Calculated properties

With GGA-PBEsol, we obtain for WAl4 in Cm (+1% uniaxial strain along [001], other dimensions held) a strain energy of 1.091 meV/atom and a uniaxial tensile stress (negative in compression) of 2.309 GPa.

With MACE-MPA-0+D3(BJ) (machine-learned potential), we obtain for Zn5C2Te in P-62m (-3% biaxial strain in the (0001) plane) a strain energy of 10.77 meV/atom and an average in-plane stress (tensile positive) of -3.623 GPa.

With LDA, we obtain for a 2D form of antimony sulfide (+2% uniaxial strain in its plane, at right angles to a shortest lattice vector) a strain energy of 0.594 meV/atom and a 2D uniaxial stress σ (positive in tension) of 0.242 N/m.

With GGA-PBE, we obtain for Pb2Sn4S3Se3 in P2/m (-1.6% biaxial strain in the (001) plane) a strain energy of 3.582 meV/atom and an average in-plane stress (tensile positive) of -1.323 GPa.

With EAM (force field), we obtain for B2 CuZr (-2% biaxial strain in the (111) plane) a strain energy of 11.11 meV/atom and an average in-plane stress (tensile positive) of -5.530 GPa.

Calculations on Ni2AgCuAl2 in Amm2 (+3.6% biaxial strain in the (001) plane) with EAM (force field) (remark: doubtful: it relaxed to a cell whose proportions differ from the given one's by over 8%) yield a strain energy of 16.10 meV/atom and an average in-plane stress (tensile positive) of 4.147 GPa.

Calculations on Ge5SiN8 in F-43m (+1% biaxial strain in the (111) plane) with PET-MAD-S 1.6 (machine-learned potential) yield a strain energy of 3.705 meV/atom and an average in-plane stress (tensile positive) of 6.113 GPa.

With MACE-MPA-0 (machine-learned potential), we obtain for NbReGe2Si2 in Cm (+1% biaxial strain in the (001) plane) a strain energy of 2.847 meV/atom and an average in-plane stress (tensile positive) of 3.064 GPa.

Calculations on InAl2Sb3 in P3m1 (+0.5% uniaxial strain along [0001]) with PBE+D3 yield a strain energy of 0.210 meV/atom and a uniaxial tensile stress (negative in compression) of 0.424 GPa.

Calculations on CdZnTe2 in P3m1 (+1.5% biaxial strain in the (0001) plane) with GGA-PBEsol yield a strain energy of 3.337 meV/atom and an average in-plane stress (tensile positive) of 1.210 GPa.

With PBE+D3, we obtain for chalcopyrite silver thiogallate in I-42d (+3% biaxial strain in the (001) plane) a strain energy of 6.385 meV/atom and an average in-plane stress (tensile positive) of 1.584 GPa.

Calculations on CoNi2Si6 in Immm (-1% biaxial strain in the (001) plane) with MACE-MPA-0 (machine-learned potential) yield a strain energy of 2.473 meV/atom and an average in-plane stress (tensile positive) of -3.057 GPa.

Calculations on CoAgCu2Al6 in P3m1 (-1.6% uniaxial strain along [0001]) with SevenNet-l3i5 (machine-learned potential) yield a strain energy of 1.287 meV/atom and a uniaxial tensile stress (negative in compression) of -1.726 GPa.

With MACE-MPA-0+D3(BJ) (machine-learned potential), we obtain for K6TaNbO16 in C2 (-3% biaxial strain in the (001) plane) a strain energy of 5.754 meV/atom and an average in-plane stress (tensile positive) of -2.004 GPa.

Calculations on pyrochlore La2Ti2O7 in Fd-3m (+0.5% uniaxial strain along [110]) with GGA-PBEsol yield a strain energy of 0.230 meV/atom and a uniaxial tensile stress (negative in compression) of 1.211 GPa.

With PET-OMat-S (machine-learned potential), we obtain for beta-Ga2O3 in C2/m (+4.5% uniaxial strain along [100], other dimensions held) a strain energy of 13.45 meV/atom and a uniaxial tensile stress (negative in compression) of 8.208 GPa.

Calculations on AlH3 in R-3c (-2.25% biaxial strain in the (10-10) plane) with GGA-PBEsol yield a strain energy of 3.529 meV/atom and an average in-plane stress (tensile positive) of -2.920 GPa.

With EAM (force field), we obtain for Al2Cu in P-3m1 (-1.2% biaxial strain in the (0001) plane) a strain energy of 3.573 meV/atom and an average in-plane stress (tensile positive) of -3.604 GPa.

With optB88-vdW, we obtain for WMo3S8 in P-6m2 (-2.4% biaxial strain in the (0001) plane) (remark: doubtful: it includes the strain energy of another functional's geometry) a strain energy of 8.655 meV/atom.

Calculations on CdAl2GeO6 in R3 (+2.25% shear strain between [1-100] and [11-20]) with PET-MAD-S 1.6+D3(BJ) (machine-learned potential) yield a strain energy of 1.819 meV/atom and a τ of 2.702 GPa.

Calculations on Al8P2As3Sb3 in P3m1 (+2.4% uniaxial strain along [0001], other dimensions held) with r²SCAN yield a strain energy of 6.413 meV/atom and a uniaxial tensile stress (negative in compression) of 3.424 GPa.

With GGA-PBEsol, we obtain for Mg4SSeTe2 in P-42m (-1% biaxial strain in the (001) plane) a strain energy of 0.693 meV/atom and an average in-plane stress (tensile positive) of -0.388 GPa.

Calculations on VFe3N in P4/mmm (-0.5% biaxial strain in the (110) plane) with LDA (remark: doubtful) yield a strain energy of 0.931 meV/atom and an average in-plane stress (tensile positive) of -2.919 GPa.

With PET-OMAD-S (machine-learned potential), we obtain for In2GaP3 in Imm2 (-1.6% uniaxial strain along [010]) a strain energy of 1.751 meV/atom and a uniaxial tensile stress (negative in compression) of -1.498 GPa.